Within transition-state theory on rev-vdW-DF2//r2SCAN+rVV10 (no better than guessing on published processes), the initial uptake of HfCl4 after the inhibitor ethanol (100 Pa; a full layer wherever it stays) on bare Mo(110) as against amorphous SiO2 with 4.1 × 10¹⁴ OH/cm² (under 10 Pa of precursor) (remark: this method missed its lab check on sticking probabilities; first steps on ideal surfaces, not a film's selectivity; one patch of a glass that a learned potential made; the slab has a lower form; this approach missed its lab check on selectivity; uptake on Mo(110) is rough) is found to have a log10 of the uptake rate on Mo(110) over that on SiO2 (150 °C) of -12.9, a log10 of the uptake rate on Mo(110) over that on SiO2 (250 °C) of -10.9 and a log10 of the uptake rate on Mo(110) over that on SiO2 (350 °C) of -9.2.